First-principles data

crystal  case  theory  remark  Bader group charge averaged over surface H2O species with 2-fold cation coordination [e]
free-standing (01-11) film of 6 cation layers cut from hexagonal (P-3m1) La2O3  indexed on a 3.9 × 3.9 × 6.1 Å cell, 2×1 cell, with 8 H2O taken up on each face per 55 Å² cell  r2SCAN+rVV10  not checked against measurements  -0.06